Computed values

Al₃Sb₂P (#36), (1 1 0) face, 12.5 Å thick film / SCAN / ionization potential 5.4 eV
Au2O3 (Fdd2), (010) surface, 6.4 Å film / DFT-r2SCAN / ionization potential 6.7 eV
ordered MoTe₁.₅S₀.₅ (#8), sheet, layer count 2 / DFT-r2SCAN (remark: doubtful) / ionization potential 4.4 eV
Al₄C₂Si, (11-20) film, around 7 Å in thickness, indices relative to the ordered structure's axes / PBE+D3(BJ) / ionization potential 4.1 eV
ordered AlP₀.₆As₀.₄ (#44), (1 0 0) face, 7.9 Å thick film / DFT-PBEsol / ionization potential 5.6 eV
silicon nitride, (0001) film, slab thickness of about 7 Å / HSE06@PBE / ionization potential 6.7 eV
LiAgF₂ (#31), (1 0 0) face, 9.4 Å thick film / DFT-PBE / ionization potential 6.0 eV
Sr2HfTiO6 (I4/m), (100) surface, 8.4 Å film / DFT-PBEsol / ionization potential 6.2 eV